Calculated properties

crystal & symmetry & case & method & remark & Fermi-contact hyperfine coupling a for silicon-29 [MHz] & anisotropic ²⁹Si hyperfine constant b (A∥ = a + 2b) [MHz] \\
\hline
diamond cubic Si & Fd-3m & Sb on Si's site next to interstitial N, charge +1, spin 1/2, about Cs symmetry, nucleus: Si with 1 N at 1.77 Å and 3 Si at 2.33 to 2.44 Å, 3.04 Å from the atom with the most spin & PBEsol on HSE06 geometries & sensitive to the k-mesh; the isotropic part lacks core polarization & -54.4 & -1.61 \\
4H-SiC & P63mc & B on Si's site next to O on C's site, 4H polytype, charge 0, spin 1/2, on the hexagonal site of C and the quasi-cubic site of Si, about Cs symmetry, nucleus: Si with 4 C at 1.88 to 1.90 Å, 2.64 Å from the atom with the most spin, mean of 2 alike & r2SCAN on HSE06 geometries & the isotropic part lacks core polarization & -43.1 & -1.88 \\
β-silicon nitride & P63/m & interstitial O atom complexed with a Si vacancy defect, charge +3, spin 1/2, about C1 symmetry, nucleus: Si with 4 N at 1.71 to 1.89 Å, 2.91 Å from the atom with the most spin & PBEsol on HSE06 geometries & the isotropic part lacks core polarization & -12.2 & -2.21 \\
sinoite (disilicon dinitride oxide) & - & N vacancy defect, charge 0, spin 1/2, about C1 symmetry, nucleus: Si with 1 O at 1.63 Å and 2 N at 1.72 to 1.75 Å, 3.22 Å from the atom with the most spin & DD-PBE0 on HSE06 geometries & a lower, rearranged state exists; the state is in doubt; the isotropic part lacks core polarization & -353 & -21.1 \\
alpha-quartz SiO2 & P3221 & interstitial O next to interstitial O, charge -1, spin 1/2, about C1 symmetry, nucleus: Si with 4 O at 1.61 to 1.62 Å, 2.92 Å from the atom with the most spin & DFT-HSE06 & the isotropic part lacks core polarization & 1.19 & -0.58 \\
zinc-blende Si0.5Ge0.5 & - & interstitial F atom complexed with a Ge vacancy defect, an ordered alloy, charge -2, spin 1/2, about Cs symmetry, nucleus: Si with 4 Ge at 2.39 to 2.41 Å, 2.39 Å from the atom with the most spin, mean of 2 alike & PBEsol on HSE06 geometries & the isotropic part lacks core polarization & -7.85 & -2.03 \\